crystal	symmetry	case	theory	electron affinity χ [eV]	measured
wurtzite CdTe (10-10)	P6_3mc	12.1 Å thick layer	HSE06@PBE	3.9	CdTe (F-43m): electron affinity = 4.28 eV (p-type)